When Nb on Si's site in 4H-SiC in P63mc (4H polytype, charge -1, spin 1, on the quasi-cubic site of Si, about C3v symmetry, nucleus: Nb with 5 C at 2.08 to 2.78 Å, part of the defect and with the most spin) is calculated with PBEsol on HSE06 geometries (remark: transition-metal guests' couplings missed their lab check; much of the isotropic part may be the PAW potential's error; the PAW potential put a test molecule's isotropic part far off; the orbital term is left out, and may be large), the isotropic ⁹³Nb hyperfine coupling a is -61.6 MHz.

When Nb_Hf–Zr_Hf in monoclinic hafnia in P21/c (charge 0, spin 1/2, about C1 symmetry, nucleus: Nb with 7 O at 2.00 to 2.26 Å, part of the defect and with the most spin) is calculated with DD-PBE0 on HSE06 geometries (remark: transition-metal guests' couplings missed their lab check; much of the isotropic part may be the PAW potential's error; the PAW potential put a test molecule's isotropic part far off; the orbital term is left out, and may be large), the isotropic ⁹³Nb hyperfine coupling a is -240 MHz.

When Nb on Sn's site next to a vacancy of Sn in rutile SnO2 in P42/mnm (charge -2, spin 1/2, about C1 symmetry, nucleus: Nb with 6 O at 1.80 to 2.17 Å, part of the defect, 5.02 Å from the atom with the most spin) is calculated with HSE06 (remark: transition-metal guests' couplings missed their lab check), the isotropic ⁹³Nb hyperfine coupling a is -0.09 MHz and the axial ⁹³Nb hyperfine coupling b (A∥ = a + 2b) is 0.15 MHz.

We ran HSE06 on F_O–Nb_Zr in baddeleyite (zirconium dioxide) (charge 0, spin 1, on the O site with 3 Zr at a mean 2.09 Å, about C1 symmetry, nucleus: Nb with 6 O at 2.09 to 2.28 Å and 1 F at 2.22 Å, part of the defect and with the most spin) (remark: transition-metal guests' couplings missed their lab check; much of the isotropic part may be the PAW potential's error; the PAW potential put a test molecule's isotropic part far off; the orbital term is left out, and may be large) and found that its isotropic ⁹³Nb hyperfine coupling a is -274 MHz.